First-principles data

We ran PBEsol on MoN2 (molybdenum dinitride) (P-6m2, no. 187) (under 16 GPa) and found that its mean atomic volume is 8.9 Å³/atom. We ran r2SCAN+rVV10 on SrClI (Pnma) and found that its mean atomic volume is 30.6 Å³/atom. We ran PBEsol on Pb3S2Se (C2/c, no. 15) ((001) biaxial strain, ε = -0.8%) and found that its mean atomic volume is 26.4 Å³/atom. We ran BEEF-vdW on Zr4AuSnC2 (P-6m2) and found that its mean atomic volume is 17.8 Å³/atom. We ran r2SCAN on Au2GeHgS2Se2 (C2, no. 5) and found that its mean atomic volume is 26.5 Å³/atom. We ran r2SCAN on LiPtScSn (F-43m, no. 216) and found that its mean atomic volume is 17.1 Å³/atom. When Ga2LaMgPd (F222, no. 22) is calculated with r2SCAN+SOC, the mean atomic volume is 20.8 Å³/atom. When Al3Ni2 (Immm, no. 71) is calculated with BEEF-vdW, the mean atomic volume is 13.5 Å³/atom.